crystal, symmetry, case, theory, remark, formation enthalpy [eV/atom]
Ta2TiSiC4, "R3m, No. 160", -, DFT (r2SCAN), -, -0.43
AlZn2NS2, "Cmc2_1, No. 36", -, DFT (r2SCAN), -, -1.03
Fe2Lu2O3Se2, "I4/mmm, No. 139", -, DFT-PBEsol, -, -1.89
ordered Hf0.5Zr0.5N, "P-6m2, No. 187", started as P3m1, DFT-PBEsol, -, -1.93
RhCu5, R32, -, PET-OMat-S (machine-learned potential), -, 0.03
CuYTe2, "P-3m1, No. 164", -, DFT (r2SCAN), -, -0.98
Co4AgIr, P4/mmm, -, SCAN, doubtful: it includes the strain energy of another functional's geometry, 0.14
Sn3In2Cu3, "R-3m, No. 166", -, DFT-PBEsol, -, 0.20
Ti2HfC, "Cmmm, No. 65", -, PET-OMat-S (machine-learned potential), -, -0.47
Mo4Ta3Nb2, "P-3m1, No. 164", -, hybrid DFT (HSE06), -, -0.16
Sn2ZrTe6, "P-31c, No. 163", -, r2SCAN+D3(BJ), -, -0.39
ordered Cs0.5Na1.5S, "P-4m2, No. 115", -, SevenNet-0 (machine-learned potential), -, -0.92
GaIrTi, "P6_3/mmc, No. 194", -, DFT (LDA), doubtful: it includes the strain energy of another functional's geometry, -0.72
GaAlN2, Cm, -, MACE-MPA-0 (machine-learned potential), -, -1.00
Pd5YSe, "P4/mmm, No. 123", -, DFT (r2SCAN), -, -0.63
Cd2MgSeTe2, "Immm, No. 71", -, DFT (LDA), doubtful: it includes the strain energy of another functional's geometry, -0.50